Calculated properties

| Crystal | Space group | Case | Theory | Result |
|---|---|---|---|---|
| calcium lanthanum zirconium oxide (CaLa2ZrO6) | R3, rhombohedral | temperature: 300 | Boltzmann equation in PET-MAD, on a structure that the potential relaxed and DFT didn't | average κL at room temperature (MLIP, BTE) 4.67 W/m-K; BTE-calculated κ_latt in the direction of easiest heat flow at room temperature (ML interatomic potential) 5.36 W/m-K; smallest eigenvalue of κ_lat (ML potential, phonon BTE, T = 300 K) 3.29 W/m-K; max-to-min anisotropy ratio of the phonon thermal conductivity at room temperature from BTE calculations with a machine-learned force field 1.63; direction-averaged LTC in the isotopically pure limit at room temperature (MLP-based phonon BTE) 4.67 W/m-K; phonon ⟨Γ/ω⟩ at room temperature (MLIP, BTE) 3.1 % |
| Ba5Te4Se | I4/m, tetragonal | temperature: 300 | Boltzmann equation in PET-OMat (on a structure that the potential relaxed and DFT didn't) | average κL at room temperature (MLIP, BTE) 2.70 W/m-K; BTE-calculated κ_latt in the direction of easiest heat flow at room temperature (ML interatomic potential) 2.80 W/m-K; smallest eigenvalue of κ_lat (ML potential, phonon BTE, T = 300 K) 2.70 W/m-K; max-to-min anisotropy ratio of the phonon thermal conductivity at room temperature from BTE calculations with a machine-learned force field 1.04; direction-averaged LTC in the isotopically pure limit at room temperature (MLP-based phonon BTE) 2.80 W/m-K; phonon ⟨Γ/ω⟩ at room temperature (MLIP, BTE) 1.8 % |
| Cs2BeSiO4 | Cmc21, orthorhombic | temperature: 300 | Boltzmann equation in PET-MAD, on a structure that the potential relaxed and DFT didn't | average κL at room temperature (MLIP, BTE) 2.94 W/m-K; BTE-calculated κ_latt in the direction of easiest heat flow at room temperature (ML interatomic potential) 5.18 W/m-K; smallest eigenvalue of κ_lat (ML potential, phonon BTE, T = 300 K) 0.65 W/m-K; max-to-min anisotropy ratio of the phonon thermal conductivity at room temperature from BTE calculations with a machine-learned force field 7.99; direction-averaged LTC in the isotopically pure limit at room temperature (MLP-based phonon BTE) 2.95 W/m-K; phonon ⟨Γ/ω⟩ at room temperature (MLIP, BTE) 2.5 % |
| potassium thallium aluminum fluoride (K2Tl2Al3F13) | P21/m, monoclinic | temperature: 300 | Boltzmann equation in PET-MAD, on a structure that the potential relaxed and DFT didn't | average κL at room temperature (MLIP, BTE) 1.02 W/m-K; BTE-calculated κ_latt in the direction of easiest heat flow at room temperature (ML interatomic potential) 2.22 W/m-K; smallest eigenvalue of κ_lat (ML potential, phonon BTE, T = 300 K) 0.29 W/m-K; max-to-min anisotropy ratio of the phonon thermal conductivity at room temperature from BTE calculations with a machine-learned force field 7.53; direction-averaged LTC in the isotopically pure limit at room temperature (MLP-based phonon BTE) 1.02 W/m-K; phonon ⟨Γ/ω⟩ at room temperature (MLIP, BTE) 7.0 % |
| orthorhombic lanthanum scandate | Pnma, orthorhombic | temperature: 300 | Boltzmann equation in PET-MAD, on a structure that the potential relaxed and DFT didn't | average κL at room temperature (MLIP, BTE) 4.26 W/m-K; direction-averaged LTC in the isotopically pure limit at room temperature (MLP-based phonon BTE) 4.26 W/m-K; phonon ⟨Γ/ω⟩ at room temperature (MLIP, BTE) 2.7 %; ratio of coherences' conductivity κC to total lattice thermal conductivity at room temperature (Boltzmann equation, machine-learned force field) 11 %; relative contribution of four-phonon processes to the scattering of heat-carrying modes at room temperature, from the Boltzmann transport equation with a machine-learned potential 6 %; Λ50 at room temperature (phonon BTE, MLIP) 36.3 nm |
| ScOCl | Pmmn | temperature: 300 | Boltzmann equation in PET-MAD, on a structure that the potential relaxed and DFT didn't | average κL at room temperature (MLIP, BTE) 8.73 W/m-K; BTE-calculated κ_latt in the direction of easiest heat flow at room temperature (ML interatomic potential) 15.43 W/m-K; smallest eigenvalue of κ_lat (ML potential, phonon BTE, T = 300 K) 0.49 W/m-K; max-to-min anisotropy ratio of the phonon thermal conductivity at room temperature from BTE calculations with a machine-learned force field 31.26; direction-averaged LTC in the isotopically pure limit at room temperature (MLP-based phonon BTE) 8.85 W/m-K; phonon ⟨Γ/ω⟩ at room temperature (MLIP, BTE) 4.4 % |
| strontium silver phosphide (SrAgP) | P63/mmc, hexagonal | temperature: 300 | Boltzmann equation in PET-MAD, on a structure that the potential relaxed and DFT didn't | average κL at room temperature (MLIP, BTE) 3.84 W/m-K; BTE-calculated κ_latt in the direction of easiest heat flow at room temperature (ML interatomic potential) 4.06 W/m-K; smallest eigenvalue of κ_lat (ML potential, phonon BTE, T = 300 K) 3.40 W/m-K; max-to-min anisotropy ratio of the phonon thermal conductivity at room temperature from BTE calculations with a machine-learned force field 1.19; direction-averaged LTC in the isotopically pure limit at room temperature (MLP-based phonon BTE) 3.87 W/m-K; phonon ⟨Γ/ω⟩ at room temperature (MLIP, BTE) 1.4 % |
| barium lutetium copper sulfide (BaLuCuS3) | Cmcm, orthorhombic | temperature: 300 | Boltzmann equation in PET-MAD, on a structure that the potential relaxed and DFT didn't | average κL at room temperature (MLIP, BTE) 3.16 W/m-K; BTE-calculated κ_latt in the direction of easiest heat flow at room temperature (ML interatomic potential) 4.74 W/m-K; smallest eigenvalue of κ_lat (ML potential, phonon BTE, T = 300 K) 2.04 W/m-K; max-to-min anisotropy ratio of the phonon thermal conductivity at room temperature from BTE calculations with a machine-learned force field 2.32; direction-averaged LTC in the isotopically pure limit at room temperature (MLP-based phonon BTE) 3.19 W/m-K; phonon ⟨Γ/ω⟩ at room temperature (MLIP, BTE) 1.7 % |
| CdSi4P4Cl2 | P-3m1 | temperature: 300 | Boltzmann equation in PET-MAD, on a structure that the potential relaxed and DFT didn't | average κL at room temperature (MLIP, BTE) 36.58 W/m-K; direction-averaged LTC in the isotopically pure limit at room temperature (MLP-based phonon BTE) 37.82 W/m-K; phonon ⟨Γ/ω⟩ at room temperature (MLIP, BTE) 1.6 %; ratio of coherences' conductivity κC to total lattice thermal conductivity at room temperature (Boltzmann equation, machine-learned force field) 0.0 %; relative contribution of four-phonon processes to the scattering of heat-carrying modes at room temperature, from the Boltzmann transport equation with a machine-learned potential 8 %; Λ50 at room temperature (phonon BTE, MLIP) 142.9 nm |
| strontium calcium silicide (SrCaSi) | Pnma, orthorhombic | temperature: 300 | Boltzmann equation in PET-MAD (on a structure that the potential relaxed and DFT didn't) | average κL at room temperature (MLIP, BTE) 2.70 W/m-K; BTE-calculated κ_latt in the direction of easiest heat flow at room temperature (ML interatomic potential) 2.80 W/m-K; smallest eigenvalue of κ_lat (ML potential, phonon BTE, T = 300 K) 2.60 W/m-K; max-to-min anisotropy ratio of the phonon thermal conductivity at room temperature from BTE calculations with a machine-learned force field 1.08; direction-averaged LTC in the isotopically pure limit at room temperature (MLP-based phonon BTE) 2.70 W/m-K; phonon ⟨Γ/ω⟩ at room temperature (MLIP, BTE) 1.5 % |